Computed values

| Crystal | Space group | Method | Result |
|---|---|---|---|
| SrPt₂S₄ | P2₁/m | r2SCAN meta-GGA | volume 21.5 A^3/atom |
| InGa3 | P63/mmc | r2SCAN meta-GGA | plasma frequency 10.17 eV; RMS Fermi velocity 14.3 ×10⁵ m/s; interconnect figure of merit ρλ 7.02 ×10⁻¹⁶ Ω m²; lowest plasma frequency ωp 9.44 eV; ħω_p (max) 11.48 eV; ρ0λ along the best axis 5.60 ×10⁻¹⁶ Ω m² |
| CaMgSbI | R3̄m | r2SCAN+rVV10 shifted to the HSE06 gap | computed absorption edge offset above Eg 1.08 eV; photon energy hν at the 10 per micron onset of direct absorption 3.26 eV; absorption coefficient at 589 nm from direct transitions 0.00 per μm; ideal solar cell efficiency for a 0.5 μm thick absorber with direct absorption only 2.6 % |
| Ra₄PbO₅ | I4 | r2SCAN meta-GGA | mean Bader basin volume V_Bader of Ra 28.2 Å3; mean Bader basin volume V_Bader of Pb 25.7 Å3; mean Bader basin volume V_Bader of O 17.1 Å3 |